{"formula": "alpha-strontium phosphate", "sg": "R-3m", "xc": "r2SCAN", "root-mean-square displacement of Sr along one axis at 298 K [Å]": 0.092, "root-mean-square displacement of P along one axis at 298 K [Å]": 0.070, "root-mean-square displacement of O along one axis at 298 K [Å]": 0.101}
{"formula": "PtLaGe", "sg": "I41md", "xc": "r2SCAN", "root-mean-square displacement of La along one axis at 298 K [Å]": 0.096, "root-mean-square displacement of Pt along one axis at 298 K [Å]": 0.094, "root-mean-square displacement of Ge along one axis at 298 K [Å]": 0.099}